Computed values

DFT (PBEsol) run on In6AlAs7 (P1), Ti substituting for In (site 2 of 6), 1 in 12 (remark: doubtful: the moment doesn't fit the electron count, so bands are partly filled on this k-mesh) finished: total spin magnetic moment of the cell = 0.889 μ_B, largest single-site spin moment (m_max) = 0.621 μ_B